Simulation summary

[PBEsol] In₄P₄SeZn [R3m]: calculated band gap = 0.51 eV
[LDA] C₈H₁₆N₂O₈S₂ [P1̄], uniaxial [001] strain of -1.5%: calculated band gap = 3.04 eV
[B1WC] As₅B₂In₃ [Imm2]: calculated band gap = 0.64 eV
[TASK] F₆GaTl [R3̄], biaxially strained by +3% in the (0001) plane: calculated band gap = 4.50 eV
[HSE06] MgCoNi3O8 [R-3m], +3% biaxial strain in the (11-20) plane, other dimensions held: calculated band gap = 0.00 eV
[LDA] MoNTa [P4/nmm], under uniaxial strain of +2% in the [001] direction, other dimensions fixed: calculated band gap = 0.00 eV
[PBEsol] BiI₆InNa₂ [R3], biaxially strained by +1% in the (0001) plane: calculated band gap = 1.39 eV
[HSE06] MgHg5S2Te4 [P3m1], +2.4% biaxial strain in the (0001) plane, other dimensions held: calculated band gap = 0.00 eV